First-principles data

LDA gives orthorhombic BiInMg2 (Pmmn) (remark: doubtful) a density of states within about 0.2 eV of the Fermi level of 0.421 states/eV per atom.

In experiments on V2O3 (monoclinic, C2/c), the ordered moment is 1.2 μB (for V, antiferromagnetic phase). HSE06 predicts that rhombohedral V2O3 (R-3) has a largest spin moment on one atom of 1.726 μB.

LDA gives the orthorhombic Sn2Ni(010) surface (Pnma) (slab thickness = 4.0 Å) (remark: doubtful) a density of states within about 0.2 eV of the Fermi level of 0.776 states/eV per atom.

PBEsol predicts that monoclinic ordered GdTa0.5Nb0.5O4 (P2) has a formation energy of -3.3 eV per atom.

HSE03 gives triclinic Ni2PtPdFe3 (P-1) (remark: doubtful: the cells may be in different spin or electronic states, so their differences needn't come from the stated change) a density of states within about 0.4 eV of the Fermi level of 0.429 states/eV per atom, a spin polarisation near the Fermi level of -50.37 % and a largest spin moment on one atom of 3.344 μB.

HSE06 predicts that a Nb_Sc center in rhombohedral Co3Hf2Sc2 (R-3m) (1/8 substitution) has a density of states within about 0.4 eV of the Fermi level of 0.266 states/eV per atom.

r2SCAN gives a S_Se center (site 2 of 3) in a sheet of ordered MoSe1.5Te0.5 (1/18 substitution) a calculated widest gap near the Fermi level of 1.402 eV and a calculated gap between filled and empty levels of 1.402 eV.

HSE06 gives a Ge_Co center in full-Heusler FeCo2Si (1/16 substitution) a substitution energy of 3.2 eV.

HSE06 gives F substituting for S in 1T-TiS2 (P-3m1) (1 in 18) (remark: doubtful: it includes the strain energy of another functional's geometry) a substitution energy of -2.4 eV.

HSE06 predicts that the (001) surface of RhCu (I41/amd) (11.1 Å film) has a density of states within about 0.2 eV of the Fermi level of 0.614 states/eV per atom.

BEEF-vdW predicts that PtAgCu2 (R-3m) has a density of states within about 0.2 eV of the Fermi level of 0.340 states/eV per atom.

AM05 gives an In_Sn center in cubic Sn2Ir (Fm-3m) (1/16 substitution) a density of states within about 0.4 eV of the Fermi level of 0.454 states/eV per atom.

GAM gives In substituting for Mn (site 2 of 2) in MnSb2Te4 (P-1) (1 in 4) (remark: not the ground state; doubtful: the moment doesn't fit the electron count, so bands are partly filled on this k-mesh) a net spin moment of the cell of 14.7 μB and a largest spin moment on one atom of 4.285 μB.

GAM predicts that P substituting for Se (site 1 of 4) in YSeF (P21/m) (6.25% P) has a net spin moment of the cell of 1.001 μB and a largest spin moment on one atom of 0.325 μB.

r²SCAN+rVV10 gives trigonal ordered Sn0.5Si0.5BiTe3 (P31m) a calculated band gap of 0.6 eV.

HSE06 predicts that the (110) surface of HfGeO4 (I41/amd) (11.8 Å film) has a mean distance to the nearest neighbour of 1.809 Å, a distance between the film's outermost nuclei of 11.38 Å and a shortest distance between two atoms of 1.728 Å.

HSE06 gives a Hf_Ti center (next to 12 Mn and 4 Ti) in trigonal GaMn8Ti3 (P3m1) (1/9 substitution) (remark: doubtful: the cells may differ in a second way, such as a distortion that only some of them made, so their differences needn't come from the stated change) a density of states within about 0.4 eV of the Fermi level of 0.559 states/eV per atom.

vdW-DF-C09 gives the tetragonal CuRu2Sc3(110) surface (P4/mmm) (slab thickness = 9.1 Å) a calculated band gap of 0.0 eV.

SOGGA predicts that a neutral H interstitial in FeCo4Pt5 (Pmmm) (40-atom cell, from the pure elements) (remark: doubtful: it includes the strain energy of another functional's geometry) has a formation energy of -0.1 eV.

PBEsol predicts that a Sb_Zr center in tetragonal Zr2Si (I4/mcm) (1/16 substitution) has a lattice constant a of 6.574 Å, a lattice constant c of 5.242 Å, a mean distance from the doped site to its 15 nearest neighbours of 3.218 Å and a change in volume per atom of 0.128 %.

r²SCAN+rVV10 gives Te substituting for Co in PtCoO2 (R-3m) (1 in 7) a density of states within about 0.4 eV of the Fermi level of 0.415 states/eV per atom.

LDA predicts that the tetragonal Al2Y4O(100) surface (I4/mmm) (slab thickness = 11.4 Å) has a calculated band gap of 0.0 eV.

r²SCAN+SOC predicts that a neutral Sn-on-Pd antisite in PdAgCu4Sn2 (Pm) (32-atom cell) has a density of states within about 0.4 eV of the Fermi level of 0.268 states/eV per atom.

HSE06 predicts that monoclinic Pt2TaSe3Te3 (Cm) has a calculated band gap of 0.0 eV.